Computed values

compound  symmetry  system  theory  remark  result
clean Ir(111) single-crystal surface  -  ordered monolayer of the carboxylic acid C19H38O2 (R-COOH → RCOO* + ½ H2, R = octadecyl), surface density 3.93 molecules per nm², 1 in each cell  optB88-vdW on rev-vdW-DF2 geometries  this kind of calculation missed its lab check; such changes were mostly too negative; noisy by about 0.05 eV  change in work function after coating (Δφ) -2.03 eV
amorphous SiO2 with 4.1 OH per nm², carrying the product of O-H* + Ru(dmpd)2 → O-Ru(dmpd)* + Hdmpd  -  reaction Ru(dmpd)* + H2 → RuH(dmpd)* + H* (with that H on an atom that held the fragment), 1.45 nm² cell  r²SCAN+rVV10  one patch of a glass that a learned potential made; the precursor's own reaction is doubtful; the slab has a lower form  d<sub>TS</sub>(H–O) of the bond formed in the reaction 1.27 Å; d<sub>TS</sub>(Ru–H) of the bond formed in the reaction 1.76 Å; transition-state distance of the cleaved H-H bond 1.03 Å; lower limit on the imaginary-mode wavenumber at the TS 866 cm^-1
Ru(0001) slab carrying a complete H adlayer in the fcc hollows  -  reaction BuSH → SBu* + H* (by S-H scission; BuSH = butanethiol), cell footprint 1.01 nm², gas pressure set to 10 Pa  transition-state theory on r²SCAN+rVV10  this method missed its lab check on sticking probabilities  Arrhenius E<sub>a</sub> of the reaction from the adsorbed state at 250 °C 0.86 eV; log10 of the prefactor of the reaction from the adsorbed state in s⁻¹ at 250 °C 12.0; log10(k/s⁻¹) from the adsorbed state at 250 °C 3.7; log10 of the backward rate constant (s⁻¹) at 250 °C 11.6; log10 of the reactive sticking probability at 250 °C -7.9
underdense amorphous InGaZnO<sub>4</sub> of density 5.24 g/cm³  -  O atom (neighbours Ga at 1.92 Å (which has 4 O), Zn at 1.98 Å (4 O), Zn at 2.04 Å (4 O), In at 2.24 Å (4 O); 3.11 Å from the defect) at an O vacancy (charge +1; the missing O was bonded to 1 In, 1 Ga and 1 Zn; nearest metals In at 2.3 Å, Zn at 2.6 Å, Zn at 2.8 Å, Ga at 2.9 Å and In at 3.1 Å)  HSE06 on r²SCAN geometries  a learned potential made the glass; it may ionize in a larger cell; this form is never the stable one in HSE06  spin-up minus spin-down s-electron count in the atomic PAW sphere 0.015 electrons; p-electron spin moment of the atom within its PAW sphere 0.052 electrons
scandium trialuminide (Al<sub>3</sub>Sc)  No. 221  freestanding 1.02-nm-thick (100)-oriented thin film, 5-atomic-layer slab, Al termination on both surfaces, ordered Cl overlayer adsorbed on the upper one at a coverage of 6 atoms/nm², 300 K, current ∥ [011]  RPBE on rescaled r²SCAN geometries  not checked against measurements  conductance per unit width in the ballistic limit 5.52 G₀/nm; ballistic conductance per unit cross-sectional area 0.414 ×10¹⁵ S/m²; area-normalized ballistic conductance relative to bulk 0.737; CRTA conductivity divided by the bulk value at identical τ 0.586; ballistic conductance relative to the clean film along the same crystal direction 0.766
appearance of F⁺ from gaseous SiF<sub>3</sub>Cl under electron impact (co-products: SiF<sub>2</sub>Cl + 2 e⁻)  -  -  PBE0-D3(BJ)//ωB97X-D3(BJ)  not checked against measurements  thermodynamic threshold (T = 0 K) 24.05 eV
gas-phase dissociation InMe2(OSiMe3) → InMe2 + OSiMe3  -  -  PBE0-D3(BJ)//ωB97X-D3(BJ)  not checked against measurements  BDE at 0 K 4.03 eV
the gas-phase dissociation MoF3Cl3 → MoF2Cl3 + F  -  -  PBE0-D3(BJ)//ωB97X-D3(BJ)  not checked against measurements  BDE at 0 K 2.91 eV
gas-phase dissociation Ru(allyl)2(CO)2 → Ru(allyl)(CO)2 + allyl  -  -  PBE0-D3(BJ)//ωB97X-D3(BJ)  not checked against measurements  BDE at 0 K 2.28 eV
TiO<sub>2</sub> (rutile phase, 8-f.u. supercell, 1 Ti replaced with Si)  -  (110) film coherently strained to MoO<sub>2</sub>, space group Cm  DD-PBE0 on r²SCAN+rVV10 geometries  not checked against measurements; for one orientation of the dopants  calculated band gap E<sub>g</sub> 3.60 eV
NbN  P-6m2  Ru on N's site, rich limits set by the pure elements or spontaneous vacancies, ignoring other compounds  r2SCAN  not checked against measurements; may not be converged with the cell's size  E<sub>sol</sub>(Ru), Nb-rich, μ_Ru = E<sub>bulk</sub>(Ru) 7.42 eV; E<sub>sol</sub>(Ru), N-rich, μ_Ru = E<sub>bulk</sub>(Ru) 10.08 eV
amorphous In-Zn mixed oxide with a molar In-to-Zn ratio of 1:2  -  Zn atom (bonded to 4 O and 1 H; to 5 O without the defect; 2.06 Å from the defect) at an O vacancy holding one H (charge +1; as H on metal; the missing O was bonded to 2 In and 2 Zn; nearest metals Zn at 2.0 Å, Zn at 2.1 Å, In at 2.1 Å, In at 2.4 Å and Zn at 3.4 Å)  r2SCAN  not checked against measurements; a learned potential made the glass; without the cell's charged background, about 0.2 eV higher per unit of positive charge; with the core hole its sign may differ  Zn 1s BE shift (initial state only) vs. mean Zn BE of the defect-free film 0.05 eV; initial-state chemical shift of the Zn 1s XPS binding energy from the same atom's defect-free value 0.76 eV
the gas-phase dissociative electron attachment e⁻ + SiH2(tBu) → SiH(tBu)⁻ + H  -  -  r²SCAN-D4//ωB97X-D3(BJ)  not checked against measurements  thermodynamic threshold (T = 0 K) 1.96 eV
the gas-phase reaction Al(CH3)2I → Al(CH3)I + CH3  -  -  a collision-limit estimate on ωB97M(2)//PBE0-D3(BJ) with Lindemann falloff  not checked against measurements  decadic logarithm of the maximum rate coefficient in s⁻¹ at 300 °C in 100 Pa of N<sub>2</sub> -13.4
amorphous In-Ga mixed oxide with a molar In-to-Ga ratio of 2:1  -  O atom (bonded to 3 In and 1 Ga; 2.76 Å from the defect) at interstitial H (charge +1; as a hydroxyl; nearest metals In at 2.5 Å, In at 2.6 Å, Ga at 2.6 Å, In at 2.6 Å and In at 2.7 Å)  r2SCAN  such values missed their lab check; a learned potential made the glass  C_Q(¹⁷O) 2.04 MHz; asymmetry parameter η of the electric field gradient tensor 0.60
free pair of neutral phosphorus and rhodium atoms  -  pair energy minus the sum of the isolated-atom energies, lowest state found  scalar-relativistic ωB97M-V  not checked against measurements  interaction energy at a separation of 0.2 Å 11994.9 eV; interaction energy at a separation of 0.25 Å 7353.7 eV; interaction energy at a separation of 0.3 Å 4849.6 eV; interaction energy at a separation of 0.35 Å 3378.9 eV; interaction energy at a separation of 0.4 Å 2385.3 eV; interaction energy at a separation of 0.45 Å 1702.5 eV